Computed values

Within r2SCAN meta-GGA, a Gd-for-B substitution in zinc-blende BN (remark: this charge state isn't settled) is found to have a distance from the Gd atom to its nearest neighbour, N (charge +2) of 1.93 Å and a displacement of the Gd atom from the lattice site (charge +2) of 0.24 Å.